First-principles data

We ran DFT (PBE) on the (100) facet of orthorhombic nickel germanide [Pnma] (10.8 Å film) and found that its mean distance to the nearest neighbour is 2.374 Å, its distance between the film's outermost nuclei is 10.06 Å and its shortest distance between two atoms is 2.337 Å.

We ran MACE-MPA-0 (machine-learned potential) on Ta2V [Fmmm] and found that its volume is 16.7 Å³ per atom.

When a neutral zinc self-interstitial in KZnP [P6₃/mmc] (under -1% of biaxial strain in the (0001) plane, 24-atom cell, from the pure elements) is calculated with DFT (PBE), the formation energy is 2.26 eV.

We ran GLLB-SC on the (11-20) surface of CdZnS2 [P3m1] (6.0 Å film) and found that its calculated smallest direct gap is 4.012 eV.